According to HSE, Ho2SiI2 (R-3m) has an atomic volume of 35 A^3/atom.
According to r2SCAN+D4, HfAg3 (P4/nmm) has a modulus of rigidity of 33 GPa and a Young's modulus of 91 GPa.
According to r2SCAN+rVV10, LiBi (Fm-3m, no. 225) has a magnetic moment per atom of 0.0 μB/atom.
According to r2SCAN+U, Gd4Mo4O11 (Pbam, no. 55) has a lowest optic-mode frequency ω_opt,min of 42 cm⁻¹.